Simulation summary

Mg₃MnTe₄ (#115), neutral hydrogen interstitial, 32-atom cell by LDA -> largest host-atom relaxation distance 0.278 angstrom
ordered Ga₀.₅Al₁.₅BN₃ (#8), substitutional lead impurity at the aluminum site (site 3 of 3), 1 in 9 by PBE -> cell spin magnetic moment 1 μB, largest on-site spin moment 0.137 μB
PtSSe (#156), neutral sulfur vacancy (site 4 of 4), 36-atom cell by rev-vdW-DF2 -> density of states N(E) averaged over approximately E_F ± 0.4 eV 0.273 states/eV per atom
ilmenite-type zinc metatitanate (0001) surface, 18.4 Å film by HSEsol -> theoretical E_g (direct) 4.833 eV [experiment: bulk ZnTiO3 (R-3): band gap = 3.1 eV]
dibarium nitride (11-20) surface (#166), 9.9 Å film by LDA -> density of states N(E) averaged over approximately E_F ± 0.2 eV 0.394 states/eV per atom
niobium (110) surface (#229), 11.7 Å film by WC (remark: doubtful: it includes the strain energy of another functional's geometry) -> surface energy per unit area 2.31 J m-2 [experiment: Nb (Im-3m): mean surface energy = 2.1 J/m² (high temperature, near melting point)]
ordered Hf₀.₅Ti₀.₅O₂ (001) surface (#13), 10.2 Å film by revPBE -> electron affinity χ 3.82 eV
ordered KBeAs₀.₅P₀.₅ (#187), substitutional tellurium impurity at the arsenic site, 1 in 4 by PBE (remark: doubtful: the moment doesn't fit the electron count, so bands are partly filled on this k-mesh) -> cell spin magnetic moment 0.555 μB, largest on-site spin moment 0.015 μB
ordered AlAs₀.₅Sb₀.₅ (#1), neutral antimony-on-aluminum antisite defect (site 4 of 6), 24-atom cell, from the pure elements by LDA (remark: doubtful: it includes the strain energy of another functional's geometry) -> E_form 1.88 eV
rutile tin dioxide (#136), neutral fluorine interstitial, 24-atom cell by LDA -> cell spin magnetic moment 1 μB, largest on-site spin moment 0.324 μB
ZrTi3N4 (Cmmm) by PBE -> formation enthalpy -1.69 eV per atom
titanium diselenide, substitutional hafnium impurity at the titanium site in a sheet, 1 in 12 by PBE -> substitution energy -0.52 eV